r2SCAN ΔSCF run on monoclinic ZrO2 [P21/c], interstitial O, charge -2, atom: Zr with 8 O at 2.06 to 2.39 Å, 2.1 Å from the defect (remark: such values missed their lab check, which had only other elements) finished: Zr 3d core-level binding energy shift from the defect-free crystal = -0.60 eV, Zr 3d BE shift due to initial-state effects, relative to the perfect lattice = -0.51 eV, final-state contribution to the Zr 3d core-level shift relative to the perfect crystal = -0.09 eV
PBEsol ΔSCF on HSE06 geometries run on orthorhombic Hf0.5Zr0.5O2(100) on amorphous SiO2, Zr atom (bonded to 7 O at 1.97 to 2.54 Å; 2.2 Å from the defect's centre; 1.3 Å into the orthorhombic Hf0.5Zr0.5O2 from the interface) at an O vacancy (charge +2; 0.4 Å into the orthorhombic Hf0.5Zr0.5O2 from the interface) in a stack (remark: atoms' shifts narrowly missed their lab check; one small model of the interface; the alloy is an ordered stand-in; atoms move off their sites) finished: core-level Zr 3d binding-energy shift (relative to the mean line inside the orthorhombic Hf0.5Zr0.5O2 without the defect) = 0.08 eV, initial-state part of the Zr 3d shift (relative to the mean line inside the orthorhombic Hf0.5Zr0.5O2 without the defect) = -0.06 eV, Zr 3d final-state shift relative to the mean line of the defect-free orthorhombic Hf0.5Zr0.5O2 interior = 0.14 eV
r2SCAN ΔSCF run on ZrSiO4 [I4_1/amd, No. 141], V_Zr, charge -4, atom: Zr with 8 O at 1.97 to 2.45 Å, 3.5 Å from the defect (remark: such values missed their lab check, which had only other elements) finished: Zr 3d core-level binding energy shift from the defect-free crystal = -1.40 eV, Zr 3d BE shift due to initial-state effects, relative to the perfect lattice = -1.48 eV, final-state contribution to the Zr 3d core-level shift relative to the perfect crystal = 0.08 eV
PBEsol ΔSCF on r2SCAN geometries run on ordered Hf0.5Zr0.5O2 [Pc, No. 7], (N_O–F_O) defect complex, polar orthorhombic phase, Hf and Zr in alternate (001) planes, charge +2, on the O site with 2 Hf at 2.04 to 2.13 Å and 1 Zr at 2.17 Å and the O site with 2 Zr at 2.04 to 2.16 Å and 1 Hf at 2.13 Å, atom: Zr with 5 O at 2.04 to 2.12 Å, 1 N at 2.17 Å and 1 F at 2.38 Å, 2.2 Å from the defect (remark: such values missed their lab check, which had only other elements) finished: Zr 3d core-level binding energy shift from the defect-free crystal = 0.12 eV
HSE06 ΔSCF run on amorphous ZrO2 on amorphous Al2O3, Zr atom (bonded to 6 O at 1.97 to 2.14 Å; 1.1 Å into the amorphous ZrO2 from the interface) in a stack (remark: atoms' shifts narrowly missed their lab check; one small model of the interface) finished: core-level shift (CLS) of Zr 3d from its mean binding energy at interior sites of the amorphous ZrO2 = -0.11 eV
r2SCAN ΔSCF run on alpha-quartz SiO2 [P3_221, No. 154], (Zr_Si–F_O) defect complex, charge +1, atom: Zr with 6 O at 1.90 to 2.83 Å, part of the defect (remark: such values missed their lab check, which had only other elements) finished: ΔE_B(Zr 3d) relative to Zr_Si (q = 0) = 1.59 eV, Zr 3d BE shift due to initial-state effects, relative to the Zr-on-Si defect at q = 0 = 1.74 eV, core-hole screening contribution to the Zr 3d binding-energy shift with respect to substitutional Zr_Si with charge 0 = -0.15 eV